AlW3Mo2O12 (Cmmm, #65)
functional: r²SCAN+U
net spin moment: 0.00 Bohr magnetons per atom

AgTiNbO5 (Pnma, #62)
functional: DFT-r2SCAN
net spin moment: 0.00 Bohr magnetons per atom

MgMn2Zn (Fm-3m, #225)
functional: DFT-r2SCAN
net spin moment: 0.00 Bohr magnetons per atom

BaCrHfO6 (P21)
functional: DFT-r2SCAN
net spin moment: 0.00 Bohr magnetons per atom

Ni3CuGe3Si (Pm, #6)
functional: DFT-PBEsol
net spin moment: 0.00 Bohr magnetons per atom

CaCO3 (calcium carbonate) (C2/c, #15)
functional: DFT-r2SCAN
net spin moment: 0.00 Bohr magnetons per atom

Cs5Se2I (I4/mcm, #140)
functional: DFT-r2SCAN
net spin moment: 0.00 Bohr magnetons per atom

Cs8Cu6ReF18 (Fm-3m, #225)
functional: r²SCAN+U
remark: the magnetic order is undecided
net spin moment: 0.09 Bohr magnetons per atom

Mg2Ni2AlRuO8 (Cmm2, #35)
functional: r²SCAN+U
net spin moment: 0.00 Bohr magnetons per atom

TiGeRuO6 (P-1, #2)
functional: DFT-r2SCAN
net spin moment: 0.00 Bohr magnetons per atom

LiI (Fm-3m)
functional: r²SCAN+rVV10
net spin moment: 0.00 Bohr magnetons per atom

TlAuO2 (Cmcm)
functional: DFT-r2SCAN
net spin moment: 0.00 Bohr magnetons per atom